First-principles data

* intermetallic Rh3Al (#194), neutral rhodium vacancy, calculated in a cell of 24 atoms: PBEsol density of states within about 0.4 eV of the Fermi level 1.048 states/eV per atom